DFT results

| formula | symmetry | case | method | remark | result | experiment |
|---|---|---|---|---|---|---|
| wurtzite GaSb | P63mc | (11-20) surface, 4.3 Å film | PBE+D3(BJ) | - | electron affinity 3.5 eV | GaSb (cubic, F-43m): electron affinity = 4.06 eV (300 K) |
| PaSO | F-43m | (110) surface, 4.2 Å film | PBEsol | - | density of states within about 0.2 eV of the Fermi level 1.939 states/eV per atom | - |
| SiGe(11-20) surface | P-6m2, no. 187 | H-capped slab of thickness 11.7 Å | PBE | - | calculated smallest direct gap 1.522 eV | - |
| Zr2LaNaO6 | Cmmm, no. 65 | - | r2SCAN | - | volume 14 Å³/atom | - |
| Hf2S2SeTe | Pm, no. 6 | 2D slab, 1-layer-thick film | r2SCAN | doubtful: it includes the strain energy of another functional's geometry | formation energy -1.5 eV/atom | - |
| InScN2(110) surface | P4/mmm, no. 123 | thickness t = 9.1 Å | PBE | doubtful: it includes the strain energy of another functional's geometry | surface energy 0.8 J/m2 | - |
| FeSe | P4/nmm | sheet, 1 layer | vdW-DF-C09 | doubtful: it includes the strain energy of another functional's geometry | formation energy 0.0 eV/atom | - |
| Bi3SbS2TeSe3 | Cm, no. 8 | 2D slab, 1-layer-thick film | rev-vdW-DF2 | doubtful | electron affinity 5.3 eV | - |